DFT results

formula & space group & method & result \\
\hline
ScSe3 & Cmcm, No. 63 & r2SCAN+rVV10 & centroid of the Sc-projected phonon DOS 183 1/cm; centroid of the Se-projected phonon DOS 135 1/cm \\
Cs2GaSb2 & Pnma & r2SCAN+rVV10 & centroid of the Cs-projected phonon DOS 51 1/cm; centroid of the Ga-projected phonon DOS 154 1/cm; centroid of the Sb-projected phonon DOS 97 1/cm \\
hexagonal perovskite Ba5Ta4O15 & - & r²SCAN & centroid of the Ba-projected phonon DOS 109 1/cm; centroid of the Ta-projected phonon DOS 180 1/cm; centroid of the O-projected phonon DOS 411 1/cm \\
Ag2CdO4 & I41/a, No. 88 & r²SCAN & centroid of the Ag-projected phonon DOS 206 1/cm; centroid of the Cd-projected phonon DOS 111 1/cm; centroid of the O-projected phonon DOS 426 1/cm \\
NaBaBi & P-62m, No. 189 & r2SCAN+rVV10 & centroid of the Na-projected phonon DOS 141 1/cm; centroid of the Ba-projected phonon DOS 74 1/cm; centroid of the Bi-projected phonon DOS 63 1/cm \\
ScAlCO & P63mc, No. 186 & r²SCAN & centroid of the Sc-projected phonon DOS 266 1/cm; centroid of the Al-projected phonon DOS 395 1/cm; centroid of the C-projected phonon DOS 597 1/cm; centroid of the O-projected phonon DOS 440 1/cm \\
Cs4IrO4 & C2/m, No. 12 & r²SCAN & centroid of the Cs-projected phonon DOS 68 1/cm; centroid of the Ir-projected phonon DOS 142 1/cm; centroid of the O-projected phonon DOS 345 1/cm \\
Cr3Si-type Nb3Pt & - & r²SCAN & centroid of the Nb-projected phonon DOS 156 1/cm; centroid of the Pt-projected phonon DOS 95 1/cm \\
Hf3SiO8 & P-43m, No. 215 & r²SCAN & centroid of the Hf-projected phonon DOS 164 1/cm; centroid of the Si-projected phonon DOS 533 1/cm; centroid of the O-projected phonon DOS 502 1/cm \\
MgMnSe2 & P-4m2, No. 115 & r2SCAN+rVV10 & centroid of the Mg-projected phonon DOS 250 1/cm; centroid of the Mn-projected phonon DOS 163 1/cm; centroid of the Se-projected phonon DOS 139 1/cm \\
Cd2(SO4)(OH)2 & C2/c, No. 15 & r²SCAN & centroid of the Cd-projected phonon DOS 121 1/cm; centroid of the H-projected phonon DOS 1685 1/cm; centroid of the S-projected phonon DOS 671 1/cm; centroid of the O-projected phonon DOS 468 1/cm \\
Nd2O2(O2) & C2/m, No. 12 & r²SCAN & centroid of the Nd-projected phonon DOS 148 1/cm; centroid of the O-projected phonon DOS 393 1/cm \\
ZnVO(PO4) & C2/c, No. 15 & r2SCAN+U & centroid of the Zn-projected phonon DOS 150 1/cm; centroid of the V-projected phonon DOS 303 1/cm; centroid of the P-projected phonon DOS 634 1/cm; centroid of the O-projected phonon DOS 503 1/cm \\
Ti(TeO3)2 & P21/c, No. 14 & r²SCAN & centroid of the Ti-projected phonon DOS 299 1/cm; centroid of the Te-projected phonon DOS 178 1/cm; centroid of the O-projected phonon DOS 419 1/cm \\
MgCoSiO4 & Pnma & r2SCAN+U & centroid of the Mg-projected phonon DOS 311 1/cm; centroid of the Co-projected phonon DOS 212 1/cm; centroid of the Si-projected phonon DOS 585 1/cm; centroid of the O-projected phonon DOS 498 1/cm \\
Cs2PdSb2 & Cmcm & r2SCAN+rVV10 & centroid of the Cs-projected phonon DOS 53 1/cm; centroid of the Pd-projected phonon DOS 106 1/cm; centroid of the Sb-projected phonon DOS 103 1/cm \\
2H delafossite AgAlO2 & - & r²SCAN & centroid of the Ag-projected phonon DOS 139 1/cm; centroid of the Al-projected phonon DOS 416 1/cm; centroid of the O-projected phonon DOS 504 1/cm \\
Tl2Nb3Br9 & C2/m & r2SCAN+rVV10 & centroid of the Tl-projected phonon DOS 42 1/cm; centroid of the Nb-projected phonon DOS 203 1/cm; centroid of the Br-projected phonon DOS 122 1/cm \\
Ag2ZnGeS4 & Pmn21 & r²SCAN & centroid of the Ag-projected phonon DOS 70 1/cm; centroid of the Zn-projected phonon DOS 139 1/cm; centroid of the Ge-projected phonon DOS 206 1/cm; centroid of the S-projected phonon DOS 259 1/cm \\
alpha-SmB3O6 & - & r²SCAN & centroid of the Sm-projected phonon DOS 137 1/cm; centroid of the B-projected phonon DOS 886 1/cm; centroid of the O-projected phonon DOS 544 1/cm \\
Ag2CrO4 & Pnma, No. 62 & r²SCAN & centroid of the Ag-projected phonon DOS 79 1/cm; centroid of the Cr-projected phonon DOS 418 1/cm; centroid of the O-projected phonon DOS 403 1/cm \\
Ba6SnNb4O18 & R-3m & r²SCAN & centroid of the Ba-projected phonon DOS 106 1/cm; centroid of the Sn-projected phonon DOS 216 1/cm; centroid of the Nb-projected phonon DOS 257 1/cm; centroid of the O-projected phonon DOS 393 1/cm \\
Na2LiGaAs2 & Cmce, No. 64 & r²SCAN & centroid of the Na-projected phonon DOS 139 1/cm; centroid of the Li-projected phonon DOS 341 1/cm; centroid of the Ga-projected phonon DOS 160 1/cm; centroid of the As-projected phonon DOS 142 1/cm \\
Ba3ZrSn2O9 & P-3m1, No. 164 & r²SCAN & centroid of the Ba-projected phonon DOS 106 1/cm; centroid of the Zr-projected phonon DOS 238 1/cm; centroid of the Sn-projected phonon DOS 220 1/cm; centroid of the O-projected phonon DOS 380 1/cm \\
BaSc2S4 & Cmcm, No. 63 & r²SCAN & centroid of the Ba-projected phonon DOS 95 1/cm; centroid of the Sc-projected phonon DOS 199 1/cm; centroid of the S-projected phonon DOS 224 1/cm \\
Sr2CuO3 & Immm, No. 71 & r²SCAN & centroid of the Sr-projected phonon DOS 151 1/cm; centroid of the Cu-projected phonon DOS 221 1/cm; centroid of the O-projected phonon DOS 354 1/cm \\
CaLaAuTe3 & Cmcm & r2SCAN+rVV10 & centroid of the Ca-projected phonon DOS 124 1/cm; centroid of the La-projected phonon DOS 102 1/cm; centroid of the Au-projected phonon DOS 52 1/cm; centroid of the Te-projected phonon DOS 98 1/cm \\
AgCuIn2Se4 & I-42m & r2SCAN+rVV10 & centroid of the Ag-projected phonon DOS 77 1/cm; centroid of the Cu-projected phonon DOS 120 1/cm; centroid of the In-projected phonon DOS 120 1/cm; centroid of the Se-projected phonon DOS 152 1/cm \\
ZnInAlTeSe3 & P1 & r2SCAN+rVV10 & centroid of the Zn-projected phonon DOS 138 1/cm; centroid of the In-projected phonon DOS 124 1/cm; centroid of the Al-projected phonon DOS 303 1/cm; centroid of the Te-projected phonon DOS 112 1/cm; centroid of the Se-projected phonon DOS 146 1/cm \\
SrPtAs & P63/mmc, No. 194 & r²SCAN & centroid of the Sr-projected phonon DOS 106 1/cm; centroid of the Pt-projected phonon DOS 82 1/cm; centroid of the As-projected phonon DOS 153 1/cm \\
MnGeSe3 & R-3, No. 148 & r2SCAN+rVV10 & centroid of the Mn-projected phonon DOS 164 1/cm; centroid of the Ge-projected phonon DOS 197 1/cm; centroid of the Se-projected phonon DOS 129 1/cm \\
Sr3As2 & Pnma & r2SCAN+rVV10 & centroid of the Sr-projected phonon DOS 109 1/cm; centroid of the As-projected phonon DOS 123 1/cm \\